Computed values

| compound | space group | system | functional | remark | ⁶⁹Ga isotropic hyperfine coupling [MHz] | anisotropic part (A∥ − a_iso)/2 of the ⁶⁹Ga hyperfine interaction [MHz] |
|---|---|---|---|---|---|---|
| wurtzite gallium nitride | - | F_i–P_N pair, charge 0, spin 1/2, about Cs symmetry, nucleus: Ga with 3 N at 1.91 to 1.93 Å and 1 P at 2.27 Å, 2.27 Å from the atom with the most spin | DD-PBE0 on HSE06 geometries | this charge is never the stable one; the isotropic part lacks core polarization | 107 | 54.9 |
| β-Ga2O3 | C2/m | Mn on Ga's site, charge +1, spin 3/2, on the Ga site with 6 O at a mean 2.00 Å, about Cs symmetry, nucleus: Ga with 6 O at 1.92 to 2.13 Å, 3.06 Å from the atom with the most spin, mean of 2 alike | DD-PBE0 on HSE06 geometries | the isotropic part lacks core polarization | 17.6 | 1.18 |